[GGA-PBEsol] NbSbTi (P4/nmm, No. 129): V/N = 18.2 A^3/atom
[GGA-PBEsol] AuCu6Sn5 (P-6m2, No. 187), neutral Cu interstitial, 36-atom cell, chemical potentials of the pure elements: defect formation enthalpy ΔH_f = -0.81 eV
[PET-MAD-S 1.6 (machine-learned potential)] Br4FrK2Rb (P2/m, No. 10): bulk elastic modulus = 12 GPa
[LDA] ordered W0.6Mo0.4S1.4Se0.6 (Cm, No. 8), P substituting for S (site 5 of 7), 1 out of 14 (remark: doubtful: it includes the strain energy of another functional's geometry): ΔE_sub = 2.09 eV
[HSE] Ge2O8TaY (I-4m2, No. 119), Zr substituting for Y, 1 out of 4: theoretical largest E_g near the Fermi energy = 5.022 eV, theoretical energy separation between the highest filled and lowest empty states = 0.000 eV, total spin moment per cell = 0.999 μ_B, largest single-site spin moment (m_max) = 0.201 μ_B
[SCAN] Ge7Si2Sn3 (C2, No. 5), neutral antisite Ge on the Si sublattice, 36 atoms/cell: N(E) within ~0.4 eV of E_F = 0.062 states/eV per atom
[HSE] BCo6Zr2 (Fm-3m, No. 225), neutral vacant Zr site, 36-atom cell, chemical potentials of the pure elements (remark: doubtful: it includes the strain energy of another functional's geometry): defect formation enthalpy ΔH_f = 3.77 eV
[r²SCAN] CeRuAsO (P4/nmm): N(E) within ~0.2 eV of E_F = 0.603 states/eV per atom, spin polarization near the Fermi level = 63.84 %, largest single-site spin moment (m_max) = 0.725 μ_B
[GGA-PBEsol] BaAgF6 (R-3m), (11-20) surface, 11.3 Å film: vacuum work function = 7.76 eV
[vdW-DF2] ZrPt2S2Te4 (P3m1), neutral S vacancy (site 2 of 2), 36-atom cell: N(E) within ~0.4 eV of E_F = 0.378 states/eV per atom
[PET-OMat-S (machine-learned potential)] As2BGa (P3m1, No. 156), neutral antisite B on the As sublattice (site 2 of 6), 48-atom cell, chemical potentials of the pure elements: defect formation enthalpy ΔH_f = 2.41 eV
[MACE-MPA-0+D3(BJ) (machine-learned potential)] Na3P2SbSr3 (P-62m, No. 189): bulk elastic modulus = 40 GPa
[PET-OMat-S (machine-learned potential)] AlPtSr2 (R3m, No. 160), neutral Sr interstitial, 28-atom cell, chemical potentials of the pure elements: defect formation enthalpy ΔH_f = 1.75 eV
[r²SCAN] Sc2AgGa2 (C2/m): cell length a = 10.34 angstrom, lattice constant b = 4.248 angstrom, c lattice constant = 9.770 angstrom, crystal density = 5.839 g/cc, average distance from each atom to its closest neighbor = 2.668 angstrom, lattice parameter β (conventional cell) = 116.6 °
[r²SCAN] CFLaN2 (P21/m, No. 11): bulk elastic modulus = 93 GPa
[r²SCAN] AgF11FeZr2 (C2/m, No. 12), Sb substituting for Zr, 1 out of 4: cell length a = 9.501 angstrom, lattice constant b = 6.928 angstrom, c lattice constant = 7.671 angstrom, ⟨d⟩ from the doped site to its 7 NNs = 2.250 angstrom, relative change in volume per atom = -2.055 %
[HSE] Cr3Ga2Mn (P4mm, No. 99), Ge substituting for Ga (next to 6 Cr, 4 Ga and 4 Mn), 1 out of 8: N(E) within ~0.4 eV of E_F = 0.483 states/eV per atom
[r²SCAN] N4TaTi2Zr (P2/m, No. 10), O substituting for N (next to 2 Ta, 3 Ti and 1 Zr), 1 out of 16: cell length a = 5.352 angstrom, lattice constant b = 3.097 angstrom, c lattice constant = 5.355 angstrom, ⟨d⟩ from the doped site to its 6 NNs = 2.336 angstrom, relative change in volume per atom = 0.562 %
[r²SCAN+rVV10] Zr2Pd2InSb (I-42d), Co substituting for Pd, 1 in 8 (remark: doubtful: it includes the strain energy of another functional's geometry): ΔE_sub = 1.16 eV
[HSE] I6Mg2Sr, freestanding sheet: E_vac − E_VBM = 7.20 eV
[GGA-PBEsol] ordered Mo0.5W0.5InO4 (P-1, No. 2) (remark: doubtful): enthalpy of formation = -1.87 eV atom⁻¹
[GGA-PBEsol] Br3CsPd (C2/m, No. 12): V/N = 35.8 A^3/atom
[optB88-vdW] ordered BiSbS1.5Te1.5, neutral vacant S site (next to 1 Bi and 2 Sb) in a sheet, 20-atom cell, chemical potentials of the pure elements (remark: doubtful: it includes the strain energy of another functional's geometry): defect formation enthalpy ΔH_f = 1.48 eV
[GGA-PBEsol] Al2AuCa (Cmcm, No. 63), (001) surface, 3.5-Å-thick slab: theoretical energy gap = 0.00 eV